Simulation summary

tetragonal Y$_{2}$Ru (I4/mmm, no. 139) was studied in r2SCAN+rVV10, where its 400–700 nm absorption cross section per volume of a sphere in water in the small-particle limit equals 18 μm²/μm³ and its 700–1350 nm absorption cross section per volume of a sphere in water in the small-particle limit equals 5.5 μm²/μm³.

Within r2SCAN shifted to the HSE06 gap, orthorhombic BaCa$_{2}$Zr$_{2}$O$_{7}$ (Imm2, no. 44) is found to have a photon energy at which the direct absorption coefficient reaches 1 μm⁻¹ of 5.11 eV, a theoretical excess of the optical onset over the energy gap of 0.60 eV, a photon energy at which the direct absorption coefficient reaches 10 μm⁻¹ of 5.77 eV, a direct absorption coefficient at 589 nm of 0.00 per μm and an ideal solar conversion efficiency of a 0.5 micron thick PV cell without phonon-assisted absorption of 0.0 %.

monoclinic KNbCl$_{6}$ (C2/c, no. 15) was studied in r2SCAN+rVV10, where its E$_{f}$ equals -1.80 eV atom⁻¹.

Within r2SCAN, Ti4ZnAlN2 (P-6m2) (remark: metallic, and in good metals electrons carry most of the heat) is found to have a κ$_{el}$ at room temperature from the Wiedemann–Franz relation of 17 W m-1 K-1, a ratio of bulk modulus to shear modulus of 1.38, a longitudinal wave velocity of 7.99 km/s, a transverse acoustic velocity of 4.86 km/s, a Debye velocity of 5.36 km/s, a characteristic Debye temperature Θ of 679 K and a minimum lattice thermal conductivity of 1.8 W m-1 K-1.